Calculated properties

With r²SCAN, we obtain for Pb5SSe3Te (space group #160) (remark: doubtful) a conduction-band effective mass of 0.16 mₑ.
Calculations on potassium aurate (space group #12) with TASK yield a conduction-band effective mass of 1.22 mₑ.
Calculations on Mg2CuAlSe4 (space group #121) with r²SCAN yield a conduction-band effective mass of 0.18 mₑ.
With GGA-PBEsol, we obtain for KNa2Sc3Se6 (space group Cm) (remark: doubtful) a conduction-band effective mass of 0.76 mₑ.
With optB86b-vdW, we obtain for SnPb4S2Te3 (space group #8) a conduction-band effective mass of 0.13 mₑ.
Calculations on CuAlSnS4 (space group #82) with r²SCAN yield a conduction-band effective mass of 0.31 mₑ.
With AK13, we obtain for CsRb5OTe2 (space group #8) a conduction-band effective mass of 0.87 mₑ.
With TASK, we obtain for ZrSn2S3Se3 (space group #156) a conduction-band effective mass of 0.57 mₑ.
With DFT-LDA, we obtain for Cs2PbSeSO8 (space group #160) a conduction-band effective mass of 0.70 mₑ.
Calculations on Zn2SnSiSbP3 (space group #1) with GGA-PBEsol (remark: doubtful) yield a conduction-band effective mass of 0.32 mₑ.
Calculations on CaGeSeO6 (space group #149) with DFT-LDA yield a conduction-band effective mass of 0.55 mₑ.
Calculations on CdZn3SeTe2S (space group #6) with rMGGAC yield a conduction-band effective mass of 0.20 mₑ.
With r2SCAN+D3(BJ)-ATM, we obtain for FrRb3I4 (space group #65) a conduction-band effective mass of 0.34 mₑ.
Calculations on Ba2RhVO6 (space group Fm-3m) with GGA-PBEsol (remark: doubtful: the gap is so narrow that the bands may be inverted) yield a conduction-band effective mass of 0.32 mₑ.
Calculations on Mg2AlNbO6 (space group #87) with r²SCAN yield a conduction-band effective mass of 1.72 mₑ.
With r2SCAN+D3(BJ)-ATM, we obtain for RbAgPtF6 (space group #149) (remark: doubtful) a conduction-band effective mass of 5.21 mₑ.
With r²SCAN, we obtain for LiTaOsPb (space group #216) a conduction-band effective mass of 0.49 mₑ.
Calculations on K4InI3Br2 (space group C2/m) with GAM (remark: doubtful) yield a conduction-band effective mass of 0.44 mₑ.
With r²SCAN, we obtain for YInSTe (space group #160) (remark: doubtful) a conduction-band effective mass of 0.71 mₑ.
With GGA-PBEsol, we obtain for In3GaTeS3 (space group Pm) a conduction-band effective mass of 0.37 mₑ.
Calculations on InGa3SbAs3 (space group #6) with HSE yield a conduction-band effective mass of 0.05 mₑ.
Calculations on Mg4Zn4Se3S5 (space group #1) with HSE yield a conduction-band effective mass of 0.21 mₑ.
Calculations on ZnCd2HgSe4 (space group Pmm2) with GLLB-SC yield a conduction-band effective mass of 0.06 mₑ.
With GGA-PBEsol, we obtain for SrCaLi2HfSe5 (space group #8) a conduction-band effective mass of 0.37 mₑ.
With GGA-PBEsol, we obtain for BaSrC2O6 (space group #11) a conduction-band effective mass of 0.86 mₑ.
With HSE, we obtain for InSnGaF6 (space group #143) a conduction-band effective mass of 0.62 mₑ.
With MS-PBEl, we obtain for Ba2C2Te (space group #12) a conduction-band effective mass of 0.51 mₑ.
With SCAN+rVV10, we obtain for NaGaGeO4 (space group #82) a conduction-band effective mass of 0.40 mₑ.
With GFN1-xTB (tight binding), we obtain for PbSi7C8 (space group #160) a conduction-band effective mass of 0.64 mₑ.
Calculations on Cu3VS3Te (space group #160) with r²SCAN yield a conduction-band effective mass of 1.70 mₑ.
With DFT-LDA, we obtain for Y2InAlS6 (space group #146) (remark: doubtful) a conduction-band effective mass of 1.32 mₑ.
With BEEF-vdW, we obtain for Cd3Sc3Sb3SeS2 (space group Cm) a conduction-band effective mass of 0.22 mₑ.